Computed values

- methylated amorphous SiO2 (a model of SiOCH), with 2.8 Si-CH3 and 1.4 OH per nm², reaction O-H* + Ru(EtCp)2 → O-Ru(EtCp)* + EtCpH (Ru(EtCp)2 = bis(ethylcyclopentadienyl)ruthenium), 1.45 nm² cell: ωB97M-V//r2SCAN+rVV10 (remark: r2SCAN+rVV10 missed its lab check on barriers; a higher saddle may lie on the way; one patch of a glass that a learned potential made; the slab may have a lower form) Ea from the adsorbed state 2.35 eV, ETS relative to the separated reactants 1.44 eV
- Si(100)-(2×1), with one Cl on each dimer atom, etch step (*Ge)(*Si)SiCl2 + HCl(g) → (*Si)SiCl3 + *GeH (HCl breaking the Si-Ge back bond; once the site has reacted with 1 Cl2; Ge in place of one of the site's Si neighbours), 1.18 nm² cell: rev-vdW-DF2//r2SCAN+rVV10 (remark: r2SCAN+rVV10 missed its lab check on barriers; includes the strain of a crowded layer) intrinsic activation energy (relative to the adsorbed reactant) 1.30 eV, transition state energy with respect to the separated reactants 1.23 eV, activation energy of the reverse reaction 1.94 eV, overall energy barrier (largest energy rise from any state to any later state) 1.30 eV
- bare TiN(100), reaction [C5H7O2]* + Ru(dmbd)(CO)3 → [C5H7O2]Ru(dmbd)(CO)2* + CO (Ru(dmbd)(CO)3 = tricarbonyl(2,3-dimethylbutadiene)ruthenium) at a full inhibitor layer of acetylacetone (enol) (bound by Hacac → C5H7O2* + ½ H2; 3.4 per nm²), 1.78 nm² cell: r2SCAN+rVV10 (remark: not checked against measurements; from a constrained structure, not a true saddle; its electronic state is in doubt) Ea from the adsorbed state 5.35 eV
- p(2×2) asymmetric-dimer structure of clean Si0.5Ge0.5(100), reaction GeCl4 → GeCl3* + Cl*, 1.22 nm² cell: optB88-vdW//r2SCAN+rVV10 (remark: r2SCAN+rVV10 missed its lab check on barriers; a lower path may exist; one random arrangement of the alloy) Ea from the adsorbed state 0.20 eV, ETS relative to the separated reactants -0.38 eV
- bare C54 TiSi2(001) surface, reaction EtOH → C2H5O* + H* (by C-H scission, with further changes of bonds; EtOH = ethanol), 1.57 nm² cell: rev-vdW-DF2//r2SCAN+rVV10 (remark: r2SCAN+rVV10 missed its lab check on barriers; the slab has a lower form) Ea from the adsorbed state 1.27 eV, ETS relative to the separated reactants 0.12 eV
- pristine Ru(0001), reaction SiMe3(NHSiMe3) → Si2C5H16N* + CH3* (SiMe3(NHSiMe3) = hexamethyldisilazane), 1.01 nm² cell: r2SCAN+rVV10 (remark: this method missed its lab check on barriers) Ea from the adsorbed state 0.51 eV, ETS relative to the separated reactants -0.55 eV
- (110) face of molybdenum with a half monolayer of atomic oxygen adsorbed in threefold hollow positions (2×1 periodicity), reaction Ru(dmbd)(CO)3 → C9H9O3Ru* + H* (by C-H scission, on the surface's metal atoms; Ru(dmbd)(CO)3 = tricarbonyl(2,3-dimethylbutadiene)ruthenium), 1.12 nm² cell: r2SCAN+rVV10 (remark: this method missed its lab check on barriers; includes a rearrangement of the surface) Ea from the adsorbed state 1.85 eV
- fluorinated bixbyite Y2O3(111) with 3.1 F/nm², ligand transfer F* + Si(CH3)4 → CH3* + SiF(CH3)3, which hands CH3 to a top Y atom (originally bonded to 3 O and 3 F), 1.94 nm² cell: rev-vdW-DF2//r2SCAN+rVV10 (remark: r2SCAN+rVV10 missed its lab check on barriers) intrinsic activation energy (relative to the adsorbed reactant) 2.88 eV, transition state energy with respect to the separated reactants 2.50 eV, reverse activation barrier relative to the adsorbed products 2.01 eV, highest overall barrier between any state and a later state, with the desorption step counted 2.88 eV
- HfF4(100) with an extra HfF4 formula unit, ligand transfer F* + HCl → Cl* + HF, which hands Cl to the added Hf atom (originally bonded to 6 F), 1.52 nm² cell: RPBE//r2SCAN+rVV10 (remark: r2SCAN+rVV10 missed its lab check on barriers) intrinsic activation energy (relative to the adsorbed reactant) 0.42 eV, transition state energy with respect to the separated reactants 0.33 eV, reverse activation barrier relative to the adsorbed products 0.12 eV, highest overall barrier between any state and a later state, with the desorption step counted 0.43 eV
- a-HfO2 (6.7 OH/nm²), reaction O-H* + SiMe2(NMe2)2 → O-SiMe2(NMe2)* + HNMe2 (SiMe2(NMe2)2 = bis(dimethylamino)dimethylsilane), 1.19 nm² cell: r2SCAN+rVV10 (remark: this method missed its lab check on barriers; one patch of a glass that a learned potential made) Ea from the adsorbed state 0.66 eV, ETS relative to the separated reactants -0.57 eV
- Si(001)-2×1 with H background coverage around the reaction site and one Sn atom just beneath that site, reaction Cl* + H* → HCl(g) (recombinative desorption) at neighbouring atoms of two dimers in one row (Si-Cl and Si-H), 2.36 nm² cell: r2SCAN+rVV10 (remark: this method missed its lab check on barriers; a lower path may exist) activation energy barrier (Ea) 2.98 eV, Ea,rev (from adsorbed products) 0.09 eV, energetic span δE, max(Ej − Ei) with state j after state i, desorption included 3.14 eV
- Mo native oxide, modeled as a-MoO3 with 4.1 OH/nm², reaction Hf(NMe2)4 → Hf(NMe2)3* + NMe2* (Hf(NMe2)4 = tetrakis(dimethylamido)hafnium) at a full inhibitor layer of acetic acid (bound by AcOH + OH* → C2H3O2* + H2O; 4.1 per nm²), less one molecule per cell,, 1.46 nm² cell: rev-vdW-DF2//r2SCAN+rVV10 (remark: not checked against measurements; from a constrained structure, not a true saddle; its electronic state is in doubt; one patch of a glass that a learned potential made; the reference layer relaxed to a lower form) Ea from the adsorbed state 0.20 eV
- a-Al2O3 (7.2 OH/nm²), reaction C6H4N3* + H2 → benzotriazole + H* at a full inhibitor layer of benzotriazole (bound by benzotriazole + OH* → C6H4N3* + H2O; 3.6 per nm²), 1.11 nm² cell: r2SCAN+rVV10 (remark: this method missed its lab check on layers' densities and losses; includes a surface proton's move; one patch of a glass that a learned potential made; other bonds change too; the slab has a lower form) Ea from the adsorbed state 1.59 eV
- amorphous Si3N4 with 4.3 NH2 and 4.3 NH per nm², reaction N-H* + Si2H6 → N-SiH3* + SiH4, 1.16 nm² cell: ωB97M-V//r2SCAN+rVV10 (remark: r2SCAN+rVV10 missed its lab check on barriers; a lower path may exist; its edge-sharing tetrahedra may be unusually reactive; one patch of a glass that a learned potential made; the slab has a lower form) Ea from the adsorbed state 1.46 eV, ETS relative to the separated reactants 0.89 eV
- bare Cu(111), reaction MoO2Cl2 → MoO2Cl* + Cl* at a full inhibitor layer of pyridine (bound by pyridine → C5H4N* + ½ H2; 4.7 per nm²), 1.48 nm² cell: optB88-vdW//r2SCAN+rVV10 (remark: not checked against measurements; the adsorbed precursor is ionized, so this holds only at about one per cell; the inhibitors move aside, over an unknown barrier) Ea from the adsorbed state 1.86 eV
- bare W(110), reaction Ru(PhEt)(Et-chd) → C16H21Ru* + H* (by C-H scission; Ru(PhEt)(Et-chd) = (1-ethyl-1,4-cyclohexadiene)(ethylbenzene)ruthenium), 1.13 nm² cell: RPBE//r2SCAN+rVV10 (remark: r2SCAN+rVV10 missed its lab check on barriers; crowded by its periodic images; the adsorbed molecule has a nearly broken bond) Ea from the adsorbed state 0.26 eV
- bilayer-stepped 4H-SiC(0001):H surface, reaction SiHCl(g) + H* → SiH2Cl* (insertion in a surface bond) at a surface C atom at a step's edge, 2.62 nm² cell: ωB97M-V//r2SCAN+rVV10 (remark: not checked against measurements) activation barrier from the adsorbed state 1.84 eV, ETS relative to separated reactants 1.28 eV, activation energy of the reverse reaction 3.12 eV
- Ge(001)-(2×1):Cl surface, apart from the reacting sites, reaction BH3(g) → BH2* + H* (dissociative adsorption) at the two atoms of one dimer (bare Ge and bare Ge), 2.56 nm² cell: HSE06-D3(BJ)//r2SCAN+rVV10 (remark: r2SCAN+rVV10 missed its lab check on barriers) activation barrier from the adsorbed state 0.04 eV, ETS relative to separated reactants -1.41 eV
- otherwise H-terminated Si0.75Ge0.25(001)-(2×1), coherently strained to Si (−1.0% strain), reaction Si2H6(g) → SiH3* + SiH3* (dissociative adsorption) at the two atoms of one dimer (bare Ge and bare Ge), 2.36 nm² cell: HSE06-D3(BJ)//r2SCAN+rVV10 with a ωB97M-V cluster correction (remark: r2SCAN+rVV10 missed its lab check on barriers; one random arrangement of the alloy) activation barrier from the adsorbed state 0.35 eV, ETS relative to separated reactants -0.19 eV, activation energy of the reverse reaction 2.19 eV, overall activation energy, largest rise from any state to a later one 0.35 eV
- Re(0001) + 8.6 F nm⁻² (terrace), etch step *ReO3 + *F → ReO3F(g) (the Re is an adatom, and takes F from the terrace), 1.05 nm² cell: r2SCAN+rVV10 (remark: not checked against measurements; a higher saddle may lie on the way; other bonds change too) forward activation energy 0.98 eV, reverse activation barrier relative to the adsorbed products 0.95 eV, highest overall barrier between any state and a later state, with the desorption step counted 3.05 eV